Calculated properties

According to MACE-MPA-0 (machine-learned potential), the (110) surface of rock-salt MgS (Fm-3m) (20.1 Å film) has a surface energy γ of 0.81 J m⁻².
At the GGA-PBEsol level, a neutral vacancy on the carbon sublattice in cubic dititanium carbide (24 atoms/cell) shows a mean outward NN displacement Δr around the defect of 0.015 Å and a max. displacement of host atoms of 0.045 Å.